According to LAK on r2SCAN geometries, GaAs (F-43m) with Hf on 6.25% of the Ga sites (1.4×10²¹ cm⁻³) (periodic array of neutral dopants, at the undoped r2SCAN lattice, no spin-orbit coupling) (remark: not checked against measurements) has a calculated centroid of the majority-spin Hf d-derived in-gap level, measured from the valence band maximum of 1.66 eV, a calculated bottom of the majority-spin Hf d level in the gap, above the valence band edge of 1.40 eV, a calculated top of the majority-spin Hf d impurity band in the band gap, measured from the valence band maximum of 1.83 eV, a filling of the majority-spin Hf d level in the gap of 49 % and a localization on Hf of the majority-spin Hf d level in the gap of 63 %.